Calculations on NiAs-type NiPb with DFT-r2SCAN yield a net magnetic moment μ of 0.00 μB per atom. Calculations on SrHf15Ti16Al16 (P-3m1) with DFT-r2SCAN yield an enthalpy of formation of -0.28 eV atom⁻¹. Calculations on InGa3Te4 (P63mc) with r²SCAN+rVV10 yield a cell volume per atom of 31.7 A^3/atom. Calculations on Sc6GaSi2 (Immm) with DFT-r2SCAN yield an enthalpy of formation of -0.62 eV atom⁻¹. With DFT-r2SCAN, we obtain for the (101) surface of Y4Se3S2 (C2/m) an electron work function of 3.12 eV. With the study of adsorption in HSE06 (starting from r²SCAN+rVV10's structures), we obtain for the (001) surface of Bi2O2Se (I4/mmm) an adsorption energy E_ads of CO calculated with the HSE06 hybrid functional of -0.10 eV. Calculations on Sr5Ag2 (C2/c) with DFT-r2SCAN yield a net magnetic moment μ of 0.03 μB per atom. With r²SCAN+rVV10, we obtain for the (31-1) surface of Sr2MgTeO6 (C2/m) a γ_surf of 1.57 J/m^2. With DFT-r2SCAN, we obtain for the (010) surface of BaMn2O3 (Immm) a γ_surf of 0.80 J/m^2. Calculations on CdTe with r²SCAN with spin-orbit coupling yield a spin-orbit split-off energy ΔSO (r2SCAN) of 0.834 eV, a VBM spin splitting (r2SCAN) of 0.000 meV, a CB-edge spin splitting Δc from r2SCAN of 0.000 meV, a coefficient of the k-linear term in the conduction-band-edge spin splitting calculated with r2SCAN of 0.00 eV Å and a Rashba-like share of the spin pattern at the bottom of the conduction band (r2SCAN meta-GGA) of 0.00 %. With DFT-r2SCAN, we obtain for breyite (CaSiO3) a modulus of rigidity of 43 GPa and a Young's modulus E of 110 GPa. With DFT-r2SCAN, we obtain for a neutral O monovacancy in scheelite-type CaMoO4 (I41/a) a change in total supercell magnetisation on introducing a vacancy of 0.00 μB.